Simulation summary

crystal; space group; case; method; remark; result
a-In–Ga–Zn–O with cation ratio In:Ga:Zn = 3:2:1; -; "Ga atom (neighbours O at 1.83, 1.86 and 1.89 Å; H at 1.63 Å; nearest metal Zn at 3.22 Å; 1.63 Å from the defect) at an O vacancy holding one H (charge -1; as H on metal; the missing O was bonded to 1 In, 1 Ga and 1 Zn; nearest metals Zn at 1.9 Å, Ga at 1.9 Å, In at 2.2 Å, Ga at 3.2 Å and In at 3.7 Å)"; LAK ΔSCF on r²SCAN geometries; "not checked against measurements; a learned potential made the glass; metals trap two of the electrons, and in HSE06 such forms are almost never as stable as charge +1; without the cell's charged background, about 0.2 eV higher per unit of positive charge"; Ga 2p chemical shift in binding energy, referenced to the average of all Ga sites in the defect-free film 0.22 eV
β-Ga2O3; C2/m; Pd on Ga's site, charge +1, on the Ga site with 6 O at 1.94 to 2.07 Å, atom: Ga with 6 O at 1.91 to 2.12 Å, 3.1 Å from the defect; r²SCAN ΔSCF; such values missed their lab check, which had only other elements; "Ga 2p BE shift referenced to the same crystallographic site in the pristine host 0.40 eV; Ga 2p core-level shift with respect to the site-averaged pristine bulk value 0.36 eV; initial-state component of the gallium 2p XPS chemical shift, referenced to the same crystallographic site in the defect-free host 0.45 eV; core-hole screening component of the gallium 2p XPS chemical shift vs. the same crystallographic site in the defect-free crystal -0.05 eV"
non-crystalline Ga-Zn oxide of metal composition Ga:Zn = 1:2; -; "Ga atom (neighbours O at 1.81, 1.84 and 1.94 Å; H at 1.58 Å; nearest metal Ga at 2.85 Å; 1.58 Å from the defect) at an O vacancy holding one H (charge -1; as H on metal; the missing O was bonded to 2 Ga and 1 Zn; nearest metals Zn at 1.8 Å, Ga at 1.9 Å, Ga at 2.1 Å, Zn at 2.7 Å and Ga at 3.4 Å)"; LAK ΔSCF on r²SCAN geometries; "not checked against measurements; a learned potential made the glass; metals trap two of the electrons, and in HSE06 such forms are almost never as stable as charge +1; without the cell's charged background, about 0.2 eV higher per unit of positive charge"; Ga 2p chemical shift in binding energy, referenced to the average of all Ga sites in the defect-free film -0.16 eV
non-crystalline Ga-Zn oxide of metal composition Ga:Zn = 5:1; -; "Ga atom (with a share of the trapped electrons; neighbours O at 1.97, 1.97, 2.04 and 2.08 Å; nearest metal Ga at 2.44 Å; 2.24 Å from the defect) at interstitial H (charge -1; as a hydroxyl; nearest metals Ga at 2.2 Å, Zn at 2.5 Å, Ga at 2.5 Å, Ga at 2.7 Å and Ga at 3.1 Å)"; LAK ΔSCF on r²SCAN geometries; "not checked against measurements; a learned potential made the glass; metals trap two of the electrons; includes a lasting rearrangement of the glass; without the cell's charged background, about 0.2 eV higher per unit of positive charge"; Ga 2p chemical shift in binding energy, referenced to the average of all Ga sites in the defect-free film -0.52 eV
a-In–Ga–Zn–O with cation ratio In:Ga:Zn = 2:3:1; -; "Ga atom (with a share of the trapped electrons; neighbours O at 1.90, 1.93 and 1.95 Å; nearest metal In at 2.60 Å; 1.97 Å from the defect) at an O vacancy holding one H (charge -1; as H on metal; the missing O was bonded to 1 In, 2 Ga and 1 Zn; nearest metals In at 1.6 Å, Ga at 2.0 Å, Ga at 2.1 Å, Zn at 2.7 Å and Ga at 3.5 Å)"; r²SCAN ΔSCF; "not checked against measurements; a learned potential made the glass; it may ionize in a larger cell; metals trap two of the electrons, and in HSE06 such forms are almost never as stable as charge +1; without the cell's charged background, about 0.2 eV higher per unit of positive charge"; Ga 2p chemical shift in binding energy, referenced to the average of all Ga sites in the defect-free film -0.95 eV
non-crystalline Al2O3 layer over a non-crystalline InGaZnO4 underlayer; -; "Ga atom (bonded to 5 O at 1.81 to 2.21 Å; 3.7 Å from the defect's centre; 0.9 Å into the amorphous InGaZnO4 from the interface) at C on O's site with added H (charge +7; 4.6 Å into the amorphous InGaZnO4 from the interface) in a stack"; HSE06 ΔSCF; "atoms' shifts narrowly missed their lab check; one small model of the interface; includes a wider rearrangement of the stack; an unsure alignment; atoms move off their sites"; Ga 2p binding energy shift relative to the average inside the defect-free amorphous InGaZnO4 1.64 eV
a-In–Ga–Zn–O with cation ratio In:Ga:Zn = 1:2:1; -; "Ga atom (neighbours O at 1.92, 1.93, 1.98 and 2.06 Å; H at 1.66 Å; nearest metal Zn at 2.88 Å; 1.66 Å from the defect) at an O vacancy holding one H (charge +1; as H on metal; the missing O was bonded to 1 In, 1 Ga and 1 Zn; nearest metals Zn at 2.0 Å, Ga at 2.0 Å, In at 2.9 Å, Ga at 3.1 Å and Ga at 3.2 Å)"; r²SCAN ΔSCF; "not checked against measurements; a learned potential made the glass; without the cell's charged background, about 0.2 eV higher per unit of positive charge"; Ga 2p chemical shift in binding energy, referenced to the average of all Ga sites in the defect-free film 0.38 eV
amorphous Al2O3 on amorphous InGa3Zn2O8; -; "Ga atom (bonded to 3 O at 2.00 to 2.21 Å; 1.8 Å from the defect's centre; 0.9 Å into the amorphous Al2O3 from the interface) at an O vacancy (charge 0; 1.9 Å into the amorphous Al2O3 from the interface) in a stack"; r²SCAN ΔSCF on HSE06 geometries; "atoms' shifts narrowly missed their lab check; one small model of the interface; includes this model's interface dipole"; Ga 2p binding energy shift relative to the average inside the defect-free amorphous InGa3Zn2O8 -0.47 eV
amorphous In-Ga-Zn oxide (In:Ga:Zn = 4:1:1); -; "Ga atom (neighbours O at 1.87, 1.90, 1.92 and 2.01 Å; H at 1.78 Å; nearest metal Ga at 3.13 Å; 1.78 Å from the defect) at an O vacancy with one H 4.2 Å away (charge -1; as H on metal; the missing O was bonded to 1 In and 2 Ga; the metals nearest to the vacant site are Zn at 1.7 Å, In at 1.8 Å, In at 2.3 Å, In at 2.4 Å and Ga at 3.5 Å)"; r²SCAN ΔSCF; "not checked against measurements; a learned potential made the glass; metals trap two of the electrons, and in HSE06 such forms are almost never as stable as charge +1; without the cell's charged background, about 0.2 eV higher per unit of positive charge"; Ga 2p chemical shift in binding energy, referenced to the average of all Ga sites in the defect-free film -0.09 eV
amorphous In-Ga oxide (In:Ga = 2:1); -; "Ga atom (with a share of the trapped electrons; neighbours O at 1.90, 1.91 and 1.92 Å; nearest metal Ga at 2.55 Å; 1.57 Å from the defect) at an O vacancy (charge 0; the missing O was bonded to 2 In and 2 Ga; nearest metals Ga at 1.6 Å, Ga at 1.7 Å, In at 2.6 Å, In at 2.8 Å and Ga at 3.4 Å)"; LAK ΔSCF on r²SCAN geometries; "not checked against measurements; a learned potential made the glass; includes a lasting rearrangement of the glass"; Ga 2p chemical shift in binding energy, referenced to the average of all Ga sites in the defect-free film 0.05 eV
GaN(0001) with an overlayer of Al2SiO5; -; "Ga atom (bonded to 3 N at 1.87 to 1.89 Å and 1 H at 1.95 Å; bonded to the added H; 3.4 Å into the GaN from the interface at the N face (000-1) of GaN) at interstitial H (charge +1; 5.4 Å into the GaN from the interface at the N face (000-1) of GaN) in a stack"; HSE06 ΔSCF; "atoms' shifts narrowly missed their lab check; one small model of the interface"; ΔBE(Ga 2p) vs. the interior average of defect-free GaN 1.32 eV
a-In–Ga–Zn–O with cation ratio In:Ga:Zn = 1:4:1; -; "Ga atom (neighbours O at 1.85, 1.89, 1.94 and 2.00 Å; H at 1.63 Å; nearest metal Ga at 3.09 Å; 1.63 Å from the defect) at interstitial H (charge -1; as H on metal; nearest metals Ga at 1.6 Å, Zn at 1.8 Å, Ga at 2.8 Å, Ga at 2.9 Å and Ga at 3.0 Å)"; LAK ΔSCF on r²SCAN geometries; "not checked against measurements; a learned potential made the glass; usually not the lowest form at this charge; without the cell's charged background, about 0.2 eV higher per unit of positive charge"; Ga 2p chemical shift in binding energy, referenced to the average of all Ga sites in the defect-free film -0.95 eV
amorphous InGaZnO4; -; "Ga atom (neighbours O at 1.89, 1.91, 1.94 and 1.99 Å; H at 1.67 Å; nearest metal Ga at 2.88 Å; 1.67 Å from the defect) at interstitial H (charge -1; as H on metal; nearest metals Ga at 1.7 Å, Zn at 1.7 Å, Zn at 2.7 Å, Ga at 3.3 Å and Ga at 3.3 Å)"; HSE06 ΔSCF on r²SCAN geometries; "not checked against measurements; a learned potential made the glass; usually not the lowest form at this charge; includes a lasting rearrangement of the glass; without the cell's charged background, about 0.2 eV higher per unit of positive charge"; Ga 2p chemical shift in binding energy, referenced to the average of all Ga sites in the defect-free film 0.00 eV
a-In–Ga–Zn–O with cation ratio In:Ga:Zn = 5:1:6; -; "Ga atom (neighbours O at 1.84, 2.01, 2.04 and 2.07 Å; H at 1.68 Å; nearest metal Zn at 2.80 Å; 1.68 Å from the defect) at an O vacancy holding two H (charge +2; as one H on metal and a hydroxyl; the missing O was bonded to 2 In and 1 Ga; nearest metals Ga at 1.8 Å, In at 2.3 Å, In at 2.4 Å, Zn at 3.4 Å and Zn at 3.7 Å)"; LAK ΔSCF on r²SCAN geometries; "not checked against measurements; a learned potential made the glass; without the cell's charged background, about 0.2 eV higher per unit of positive charge"; Ga 2p chemical shift in binding energy, referenced to the average of all Ga sites in the defect-free film 0.25 eV
non-crystalline In-Ga oxide of metal composition In:Ga = 1:5; -; "Ga atom (neighbours O at 1.81, 1.83, 1.83 and 1.88 Å; nearest metal Ga at 2.99 Å; 2.67 Å from the defect) at interstitial H (charge +1; as a hydroxyl; nearest metals Ga at 2.4 Å, Ga at 2.5 Å, Ga at 2.7 Å, Ga at 2.7 Å and In at 3.5 Å)"; r²SCAN ΔSCF; "not checked against measurements; a learned potential made the glass; includes a lasting rearrangement of the glass; without the cell's charged background, about 0.2 eV higher per unit of positive charge"; Ga 2p chemical shift in binding energy, referenced to the average of all Ga sites in the defect-free film -0.12 eV
non-crystalline Ga-Zn oxide of metal composition Ga:Zn = 2:1; -; "Ga atom (with a share of the trapped electrons; neighbours O at 1.85, 1.85 and 2.19 Å; nearest metal Zn at 2.39 Å; 2.82 Å from the defect) at interstitial H (charge -1; as a hydroxyl; nearest metals Ga at 2.5 Å, Zn at 2.5 Å, Ga at 2.5 Å, Ga at 2.7 Å and Ga at 2.8 Å)"; r²SCAN ΔSCF; "not checked against measurements; a learned potential made the glass; metals trap two of the electrons; without the cell's charged background, about 0.2 eV higher per unit of positive charge"; Ga 2p chemical shift in binding energy, referenced to the average of all Ga sites in the defect-free film -0.36 eV